Calculated properties

With r²SCAN, we obtain for tetragonal Zr$_9$Cu$_2$P$_4$ (space group #127) a R at λ = 450 nm of 42 %, a R at λ = 550 nm of 47 %, a R at λ = 633 nm of 51 % and a R at λ = 650 nm of 51 %.

With r²SCAN, we obtain for B2 ScAl (space group Pm-3m) a R at λ = 450 nm of 55 %, a R at λ = 550 nm of 61 %, a R at λ = 633 nm of 62 % and a R at λ = 650 nm of 62 %.

With r²SCAN, we obtain for Li4MgPt2Al (space group P-4m2) a R at λ = 450 nm of 59 %, a R at λ = 550 nm of 77 %, a R at λ = 633 nm of 78 % and a R at λ = 650 nm of 78 %.

With r²SCAN, we obtain for tetragonal SrPt$_2$ZnAl (space group #119) a R at λ = 450 nm of 49 %, a R at λ = 550 nm of 56 %, a R at λ = 633 nm of 64 % and a R at λ = 650 nm of 63 %.

With r²SCAN, we obtain for Remeika phase La$_3$Co$_4$Sn$_{13}$ a R at λ = 450 nm of 56 %, a R at λ = 550 nm of 61 %, a R at λ = 633 nm of 60 % and a R at λ = 650 nm of 60 %.

With r²SCAN, we obtain for tetragonal Ag$_3$Al$_4$ (space group #107) a R at λ = 450 nm of 78 %, a R at λ = 550 nm of 79 %, a R at λ = 633 nm of 78 % and a R at λ = 650 nm of 78 %.

Calculations on orthorhombic Ba$_3$Ag$_4$Sn$_4$ (space group #71) with r²SCAN yield a R at λ = 450 nm of 41 %, a R at λ = 550 nm of 39 %, a R at λ = 633 nm of 48 % and a R at λ = 650 nm of 48 %.

With r²SCAN, we obtain for orthorhombic PtCuAu (space group #63) a R at λ = 450 nm of 56 %, a R at λ = 550 nm of 65 %, a R at λ = 633 nm of 65 % and a R at λ = 650 nm of 65 %.

Calculations on monoclinic Pd$_2$TeSe$_3$ (space group #12) with r2SCAN+rVV10 yield a R at λ = 450 nm of 70 %, a R at λ = 550 nm of 73 %, a R at λ = 633 nm of 70 % and a R at λ = 650 nm of 69 %.

With r²SCAN, we obtain for orthorhombic HfTiRu (space group #38) a R at λ = 450 nm of 55 %, a R at λ = 550 nm of 56 %, a R at λ = 633 nm of 58 % and a R at λ = 650 nm of 58 %.

With r²SCAN, we obtain for orthorhombic Nb$_5$Ir$_7$ (space group #25) a R at λ = 450 nm of 58 %, a R at λ = 550 nm of 59 %, a R at λ = 633 nm of 60 % and a R at λ = 650 nm of 60 %.

Calculations on TmV6Sn6 (space group P6/mmm) with r²SCAN yield a R at λ = 450 nm of 42 %, a R at λ = 550 nm of 45 %, a R at λ = 633 nm of 47 % and a R at λ = 650 nm of 48 %.

With r²SCAN, we obtain for cubic V$_6$SnSb (space group #200) a R at λ = 450 nm of 59 %, a R at λ = 550 nm of 61 %, a R at λ = 633 nm of 62 % and a R at λ = 650 nm of 63 %.

Calculations on tetragonal Pd$_5$InP (space group #123) with r²SCAN yield a R at λ = 450 nm of 59 %, a R at λ = 550 nm of 63 %, a R at λ = 633 nm of 61 % and a R at λ = 650 nm of 62 %.

With r²SCAN, we obtain for HfAl4C4 (space group P-3m1) a R at λ = 450 nm of 20 %, a R at λ = 550 nm of 31 %, a R at λ = 633 nm of 34 % and a R at λ = 650 nm of 33 %.

With r²SCAN, we obtain for cubic LaPt$_4$Au (space group #216) a R at λ = 450 nm of 56 %, a R at λ = 550 nm of 50 %, a R at λ = 633 nm of 48 % and a R at λ = 650 nm of 49 %.

With r²SCAN, we obtain for orthorhombic CaYIr$_2$Ge$_4$ (space group #71) a R at λ = 450 nm of 43 %, a R at λ = 550 nm of 43 %, a R at λ = 633 nm of 47 % and a R at λ = 650 nm of 47 %.

With r²SCAN, we obtain for orthorhombic La$_2$Ir$_3$Ga$_5$ (space group #72) a R at λ = 450 nm of 41 %, a R at λ = 550 nm of 46 %, a R at λ = 633 nm of 47 % and a R at λ = 650 nm of 47 %.

Calculations on VRuRh6 (space group P4/mmm) with r²SCAN yield a R at λ = 450 nm of 76 %, a R at λ = 550 nm of 77 %, a R at λ = 633 nm of 76 % and a R at λ = 650 nm of 76 %.

With r2SCAN+rVV10, we obtain for orthorhombic La$_3$SeS$_2$ (space group #71) a R at λ = 450 nm of 23 %, a R at λ = 550 nm of 21 %, a R at λ = 633 nm of 57 % and a R at λ = 650 nm of 62 %.

With r²SCAN, we obtain for orthorhombic V$_2$MnAl (space group #71) a R at λ = 450 nm of 56 %, a R at λ = 550 nm of 56 %, a R at λ = 633 nm of 54 % and a R at λ = 650 nm of 54 %.

With r²SCAN, we obtain for Mg6Pt2Ga (space group Immm) a R at λ = 450 nm of 69 %, a R at λ = 550 nm of 76 %, a R at λ = 633 nm of 76 % and a R at λ = 650 nm of 76 %.

Calculations on Rh2PdZn9 (space group P4/mmm) with r²SCAN yield a R at λ = 450 nm of 38 %, a R at λ = 550 nm of 51 %, a R at λ = 633 nm of 69 % and a R at λ = 650 nm of 72 %.

With r²SCAN, we obtain for orthorhombic YbAuSi (space group #44) a R at λ = 450 nm of 42 %, a R at λ = 550 nm of 43 %, a R at λ = 633 nm of 46 % and a R at λ = 650 nm of 46 %.